{"formula": "Y6NiPdAg4", "sg": "C2/m", "xc": "WC", "remark": "doubtful: it includes the strain energy of another functional's geometry", "ΔE_mix vs. P-3m1 Y3PdAg2 and P-3m1 Y3NiAg2 [meV/atom]": -0.950}